{"formula": "Mg2SnGeO6", "sg": "R3", "case": "neutral germanium vacancy, periodic cell with 40 atoms", "xc": "PBEsol", "theoretical largest gap near EF [eV]": 2.704, "theoretical E_gap (HOMO-LUMO) [eV]": 0.000}
{"formula": "2H-tungsten telluride", "sg": "P63/mmc", "case": "2D sheet, 1-layer", "xc": "LDA", "VBM depth below vacuum [eV]": 4.96}
{"formula": "rock-salt SnAs", "sg": "Fm-3m", "case": "(001) surface, 17.1 Å film", "xc": "PBEsol", "theoretical bandgap energy [eV]": 0.00}
{"formula": "Pb4SnSe5(11-20)", "sg": "R-3m", "case": "t_film = 8.6 Å", "xc": "PBEsol0", "theoretical lowest direct bandgap [eV]": 1.928}